PBE gives a neutral cobalt antisite on the titanium site in Ti4Co7Ge6 (Im-3m) (34-atom host supercell) a mean outward relaxation of the nearest neighbours around the defect of -0.036 angstrom and a maximum host-atom displacement of 0.088 angstrom.
PBE gives a neutral missing antimony atom in TaCoSb (F-43m) (24-atom host supercell) a mean outward relaxation of the nearest neighbours around the defect of 0.055 angstrom and a maximum host-atom displacement of 0.224 angstrom.
rev-vdW-DF2 gives a neutral missing tungsten atom in 2H-tungsten disulfide (P63/mmc) (24-atom host supercell) a mean outward relaxation of the nearest neighbours around the defect of 0.007 angstrom and a maximum host-atom displacement of 0.079 angstrom.
PBEsol gives a neutral missing indium atom (site 2 of 3) in ordered In0.75Ga0.25P (R3m) (32-atom host supercell) a mean outward relaxation of the nearest neighbours around the defect of -0.196 angstrom and a maximum host-atom displacement of 0.255 angstrom.
PBEsol gives a neutral missing silicon atom (site 3 of 7) in ordered Ge0.125Si0.875 (P3m1) (32-atom host supercell) a mean outward relaxation of the nearest neighbours around the defect of 0.370 angstrom and a maximum host-atom displacement of 0.673 angstrom.
rev-vdW-DF2 predicts that a neutral molybdenum antisite on the selenium site (site 1 of 3) in ordered MoSe1.5Te0.5 (P3m1) (24-atom host supercell) has a mean outward relaxation of the nearest neighbours around the defect of -0.075 angstrom and a maximum host-atom displacement of 0.075 angstrom.
PBEsol predicts that a neutral P vacancy in CuPt-ordered Ga2PAs (R3m) (28-atom cell) has a mean outward relaxation of the nearest neighbours around the defect of -0.223 angstrom and a maximum host-atom displacement of 0.739 angstrom.
PBEsol predicts that a neutral missing nitrogen atom (next to 3 Al and 1 Sc) in ordered Sc0.5Al0.5N (P3m1) (36-atom host supercell) has a mean outward relaxation of the nearest neighbours around the defect of 0.037 angstrom and a maximum host-atom displacement of 0.124 angstrom.